Simulation summary

HSE06 on r2SCAN geometries gives an O atom (bonded to 1 In, 1 Ga and 2 Zn; 3.64 Å from the defect) at interstitial H (charge -1; as a hydroxyl; nearest metals Zn at 2.6 Å, In at 2.8 Å, Ga at 2.9 Å, Ga at 2.9 Å and In at 3.1 Å) in reduced-density amorphous InGaZnO4 (ρ = 5.53 g cm⁻³) (remark: such values missed their lab check; a learned potential made the glass; it may ionize in a larger cell; metals trap two of the electrons, and in HSE06 such forms are almost never as stable as charge +1) a ¹⁷O NMR quadrupolar coupling parameter C_Q of -3.48 MHz.